With r2SCAN+rVV10, we obtain for NiInZrTe3 (P21/m) a mean ε2 over 800–2500 nm (interband only, no Drude term) of 14.

Calculations on HfTiN (Pmn21, No. 31) with DFT-r2SCAN yield a mean ε2 over 800–2500 nm (interband only, no Drude term) of 25.

Calculations on Pd9Al2Sb (P4/mmm, No. 123) with DFT-r2SCAN yield a mean ε2 over 800–2500 nm (interband only, no Drude term) of 42.

Calculations on Pd8AuGa2 (C2/m, No. 12) with DFT-r2SCAN yield a mean ε2 over 800–2500 nm (interband only, no Drude term) of 43.

Calculations on ordered BaZn2Sn0.5Ge1.5 (P-4m2, No. 115) with DFT-r2SCAN yield a mean ε2 over 800–2500 nm (interband only, no Drude term) of 18.

With DFT-r2SCAN, we obtain for Sc2ZrAl6 (P6/mmm, No. 191) a mean ε2 over 800–2500 nm (interband only, no Drude term) of 28.

With DFT-r2SCAN, we obtain for Ta4WIr5 (P4/mmm, No. 123) a mean ε2 over 800–2500 nm (interband only, no Drude term) of 13.

Calculations on Mg2CuSi (Amm2, No. 38) with DFT-r2SCAN yield a mean ε2 over 800–2500 nm (interband only, no Drude term) of 18.